ordered Hf0.5Zr0.5O2 (Pc, no. 7), Zn(Hf) center, net spin 1 μB at charge -1 and 0 μB at charge -2; DD-r²SCAN (remark: one charge is never the lowest (negative U); the carrier changes its orbital on the way; the host also self-traps holes; from an extrapolated curve; such barriers missed their lab check, and real ones can be far lower); height of the crossing point above the initial-state minimum in the configuration coordinate diagram, hole capture at q = -2 0.00 eV
conversion of H3PO4 and Ge(OH)2(OGeH3)2 to P(O)(OH)2(OGe(OH)2(OGeH3)) and GeH3(OH) in aqueous medium, undissociated molecules at 1 mol/L in pure water, no explicit solvent; PBE0-D3(BJ)/SMD//B3LYP-D4 (remark: checked against only a few measurements); Gibbs free energy change for the reaction at 25 °C -2.8 kJ mol⁻¹